| formula | case | theory | remark | result |
|---|---|---|---|---|
| Ni on W's site in free-standing monolayer 2H-WS2 | - | DFT-HSE06 | a hybrid suits the metal reservoir poorly; a lower bound, as the guest's own compounds aren't counted; not checked against measurements | defect formation energy in the neutral charge state, W-rich limit, bulk fcc Ni as the Ni reservoir 4.77 eV; defect formation energy in the neutral charge state, S-rich limit, bulk fcc Ni as the Ni reservoir 2.03 eV |
| densified vitreous SiO2 | one He atom, at the bottleneck of one simulation cell, within a ring of 6 Si and 6 O, centered 1.85 Å from the nearest atom of the unperturbed glass, shortest contact He···O 2.13 Å | r2SCAN+rVV10 | the glass is a bond-switching model | jump length across the barrier 3.8 Å; net displacement of the most displaced host atom in the barrier-crossing event 0.2 Å; diffusion barrier of that individual hop from its less stable site, with coarser settings 0.54 eV; migration energy Em for that individual jump from its deeper side, computed with coarser settings 0.55 eV |